Simulation summary

Ta$_{4}$N$_{5}$ (space group I4/m, tetragonal), interstitial H atom, under 1 bar of H2, if no compound forms
functional: DFT (r2SCAN)
remark: not checked against measurements
log10 of the equilibrium concentration of dissolved H in atoms per host atom at 100 °C: -21.5
log10 of the equilibrium concentration of dissolved H in atoms per host atom at 400 °C: -13.6
log10 of the equilibrium concentration of dissolved H in atoms per host atom at 800 °C: -9.9

tungsten silicide (space group I4/mmm, tetragonal), interstitial H atom, under 1 bar of H2, if no compound forms
functional: PBEsol on rescaled r2SCAN geometries
remark: not checked against measurements
log10 of the equilibrium concentration of dissolved H in atoms per host atom at 100 °C: -20.2
log10 of the equilibrium concentration of dissolved H in atoms per host atom at 400 °C: -12.7
log10 of the equilibrium concentration of dissolved H in atoms per host atom at 800 °C: -9.3